Simulation summary

Ni5AlS2 (I4/mmm) / r²SCAN+rVV10 / DOS near E_F (about ±0.4 eV): 0.521 states/eV per atom
(110) TaWMo₂ surface (#123), 9.0 Å film / r²SCAN+SOC (remark: doubtful: it includes the strain energy of another functional's geometry) / surface energy per unit area: 3.13 J/m²
(110) MnFe₂CoPt₂ surface (#99), 7.4 Å film / GGA-PBEsol / magnetic moment per atom: 1.45 μB per atom
(010) Ta₂NbW₃ surface (#65), 20.4 Å film / r²SCAN / mean NN distance: 2.767 Å / separation of the film's two opposite outermost atomic planes: 18.20 Å / shortest interatomic contact: 2.731 Å
GaBNP, sheet / DFT-LDA / ionisation energy: 5.79 eV
Pt2Cu13 (P-1), (100) surface, 10.6 Å film / r²SCAN+SOC / work function φ: 4.55 eV
YMnFeGe₂ (#22) / r²SCAN / DOS near E_F (about ±0.4 eV): 0.599 states/eV per atom / spin polarization near the Fermi level: 14.08 % / highest spin moment of any atom: 2.880 μB
Rb2KTeH (P4/mmm), neutral K interstitial, 40-atom cell / r²SCAN / greatest distance moved by any host atom: 0.622 Å
RuGaF6 (R-3), neutral Ga-on-Ru antisite, 32-atom cell / vdW-DF-cx / net μ_spin per cell: 3 μB / highest spin moment of any atom: 0.820 μB
NbPdGe (#189), neutral Vac_Ge defect (next to 6 Nb and 3 Pd), 27-atom cell / r²SCAN / mean radial shift ⟨Δr⟩ of the defect's first neighbours (negative if inward): -0.161 Å / greatest distance moved by any host atom: 0.359 Å
L12 MnPt₃ (#221), Si_Pt defect, 1 in 24 / MACE-MPA-0 (machine-learned potential) / substitutional energy: -0.42 eV
Ru₅Ni₃ (#156) / HSE (remark: doubtful: it includes the strain energy of another functional's geometry) / formation energy per atom: 0.19 eV/atom
(010) YHfNi₂Al₄ surface (#38), 8.1 Å film / GGA-PBEsol / DOS near E_F (about ±0.2 eV): 0.572 states/eV per atom
ilmenite-type ZnTiO₃, Se_Zn defect, 1 in 8 / GGA-PBEsol / substitutional energy: 4.30 eV
InSnBi (#156) / r²SCAN / DOS near E_F (about ±0.4 eV): 0.531 states/eV per atom
BaSrNiBiO₆ (#119) / vdW-DF-C09 / DOS near E_F (about ±0.4 eV): 0.679 states/eV per atom
(010) Bi₂InO₄F surface (#12), 5.1 Å film / r²SCAN / ionisation energy: 5.56 eV
MgLaRu₂Ge₂ (#99), Cu_Ru defect, 1 in 8 / PET-OMat-S (machine-learned potential) / substitutional energy: 0.91 eV
RhNiSi₂ (#99) / optB88-vdW / DOS near E_F (about ±0.4 eV): 0.382 states/eV per atom
Sr₃CoRuO₆ (#167) / HSEsol / computed largest spacing between adjacent energy levels near the Fermi level: 1.582 eV / computed E_gap (HOMO-LUMO): 1.582 eV / highest spin moment of any atom: 2.716 μB
NbW2S3Te3 (Cm) / rev-vdW-DF2 / DOS near E_F (about ±0.2 eV): 0.395 states/eV per atom
(112̄0) Sc₂Te₃ surface (#148), 10.6 Å film / HSEsol / computed smallest direct gap: 1.253 eV
HfSnS₄ (#164) / r²SCAN+D3(BJ) / lattice parameter a: 3.639 Å / lattice constant c: 23.62 Å
Y₂RhSi₃ (#194) / OFR2 / DOS near E_F (about ±0.4 eV): 0.316 states/eV per atom
(100) LaCoGeN surface (#129), 3.8 Å film / r²SCAN / surface energy per unit area: 1.26 J/m²
thortveitite-type Lu₂Si₂O₇, Cd_Lu defect, 1 in 6 / r²SCAN / substitutional energy: 8.77 eV
(110) MoRh₂Zn surface (#123), 7.9 Å film / HSEsol / DOS near E_F (about ±0.2 eV): 0.411 states/eV per atom
SnSiGe2 (P3m1), Bi substituting for Sn (next to 4 Ge), 12.5% Bi / GGA-PBEsol / DOS near E_F (about ±0.4 eV): 0.180 states/eV per atom
AgAl3 (Pmmn), (010) surface, 6.0 Å film / r²SCAN / work function φ: 4.42 eV
(112̄0) Pt₂AgB surface (#160), 6.0 Å film / HSE (remark: doubtful) / work function φ: 5.00 eV
Sr₃Pt (#149), K_Sr defect, 1 in 18 / r²SCAN+SOC / DOS near E_F (about ±0.4 eV): 0.553 states/eV per atom
Zr₂RhNiCu₂In₂ (#115) / r²SCAN / lattice parameter a: 4.512 Å / lattice constant c: 6.405 Å